{"compound": "Re2ZnO8", "space_group": "P-3m1, trigonal", "method": "r2SCAN+rVV10", "formation energy per atom [eV atom⁻¹]": -1.74}
{"compound": "BaAs2", "space_group": "Pc, monoclinic", "system": "p-type carriers", "method": "HSE06 + SOC", "absolute Seebeck coefficient S(T = 600 K) at doping level N = 1e+18 cm⁻³ [uV/K]": 710, "absolute Seebeck coefficient S(T = 600 K) at doping level N = 1e+19 cm⁻³ [uV/K]": 525, "absolute Seebeck coefficient S(T = 600 K) at doping level N = 1e+20 cm⁻³ [uV/K]": 328, "absolute Seebeck coefficient S(T = 600 K) at doping level N = 1e+21 cm⁻³ [uV/K]": 139}
{"compound": "CuC5O2N2H3Br", "space_group": "Pmc21", "method": "r2SCAN+rVV10", "remark": "has imaginary modes; without LO-TO splitting", "highest-frequency Γ mode without LO–TO splitting [cm⁻¹]": 3372}
{"compound": "ZnGaAlS4", "space_group": "I-4", "method": "r2SCAN", "remark": "signs depend on the cell's orientation", "piezoelectric coefficient e14 [C/m²]": 0.13, "piezoelectric coefficient e15 [C/m²]": 0.00, "piezoelectric coefficient e31 [C/m²]": 0.00, "piezoelectric coefficient e36 [C/m²]": 0.17}